According to r2SCAN+rVV10, a top Ga atom (originally bonded to 3 F and 2 O) carrying 1 PMe3 on fluorinated β-Ga2O3(010), with 11.6 F per nm² (1.37 nm² cell) (remark: the surface is metastable, as it has a lower form) has a Bader partial charge on the gallium atom of 1.80 e, a Q_Bader(ligands, total) of 0.53 e, a distance the Ga atom is displaced outwards of 0.19 Å, a shortest surface bond of the Ga atom of 1.87 Å and a number of unbroken bonds between the Ga atom and the surface of 4. According to r2SCAN+rVV10, a neutral Ga atom on Al's site in H-covered AlN(0001) (H on three top atoms in four, 1.00 nm² cell) (remark: charges from the smooth valence density) has a Bader charge of the Ga atom (in the top atomic layer (a covered site)) of 1.41 e, a Bader charge of the Ga atom (in the top atomic layer (a threefold site)) of 1.55 e, a Bader charge of the Ga atom (in the third atomic layer) of 1.60 e and a Bader charge of the Ga atom (in the fifth atomic layer) of 1.60 e. According to r2SCAN+rVV10, a Ga dopant on a Mo site in 2H-molybdenum diselenide (remark: this charge state isn't settled) has a Bader charge on Ga for defect charge state q = 0 of 1.06 e. According to r2SCAN, a Ga dopant on a Si site in silicon carbodiimide nitride (Si2CN4) (Aea2) (remark: this charge state isn't settled) has a Bader charge on Ga for defect charge state q = -3 of 1.80 e. At the r2SCAN level, Ga on C's site in C (Fd-3m) (remark: this charge state isn't settled) shows a Bader charge on Ga for defect charge state q = +1 of 1.34 e. According to r2SCAN+rVV10, a Ga dopant on a W site in 2H-tungsten diselenide has a Bader charge on Ga for defect charge state q = 0 of 1.07 e, a Bader charge on Ga for defect charge state q = -2 of 1.10 e and a Bader charge on Ga for defect charge state q = -3 of 1.10 e. At the r2SCAN level, a Ga dopant on a Zr site in t-zirconia shows a Bader charge on Ga for defect charge state q = +1 of 2.02 e, a Bader charge on Ga for defect charge state q = -1 of 1.98 e and a Bader charge on Ga for defect charge state q = -3 of 0.94 e. According to r2SCAN+rVV10, a top Ga atom (originally bonded to 5 F) on amorphous GaF3 (1.39 nm² cell) (remark: one site of one small amorphous model) has a Bader partial charge on the gallium atom of 2.18 e and a shortest surface bond of the Ga atom of 1.83 Å.